Simulation summary

With r²SCAN, we obtain for Ir (fcc) sigma-7 (321)[-111] symmetric tilt grain boundary with Zn solute (substituting on the most compressed Ir site, one solute atom per 0.83 nm²) (remark: this method missed its lab check) an energy change on moving the solute from a substitutional site in bulk Ir to the segregation site of 0.16 eV.